First-principles data

| Crystal | Space group | Functional | Remark | ΔHf [eV atom⁻¹] | expt. |
|---|---|---|---|---|---|
| Hf6CN3 | #6 | RPBE | doubtful: it includes the strain energy of another functional's geometry | -1.16 | - |
| LaLuZr2O7 | Imma | MACE-MPA-0 (machine-learned potential) | - | -3.60 | - |
| MgCd3Zn2S6 | P3m1 | PBE+D4 | doubtful: it includes the strain energy of another functional's geometry | -0.88 | - |
| ilmenite cadmium metastannate | - | PBE | doubtful: it includes the strain energy of another functional's geometry | -1.31 | - |
| Ni3Ga4 | C2/m | PBE | - | -0.28 | - |
| LiCaBi | #216 | LDA | - | -0.77 | - |
| Ba2SrSi6 | P-3m1 | PET-OMat-S (machine-learned potential) | - | -0.34 | - |
| PbCdO2 | C2/m | LDA | - | -1.13 | - |
| LiLaPbP2 | Pmmm | revTPSS | doubtful: it includes the strain energy of another functional's geometry | -0.76 | - |
| NaCl-type zinc(II) sulfide | - | PBEsol | - | -0.56 | ZnS (zincblende, F-43m): formation enthalpy -1.068 eV/atom (298.15 K) |
| Hg5S4Se | #8 | WC | - | -0.30 | - |
| half-Heusler LiMgBi | F-43m | PET-OMat-S (machine-learned potential) | - | -0.40 | - |
| TaVO4 | #14 | RPBE | - | -2.61 | - |
| barium zirconium trisulfide | #194 | PBE | doubtful: it includes the strain energy of another functional's geometry | -1.78 | - |
| Ga2AlN3 | #12 | PBE | - | -0.35 | - |
| Hf3TiN4 | #221 | PBE | - | -1.67 | - |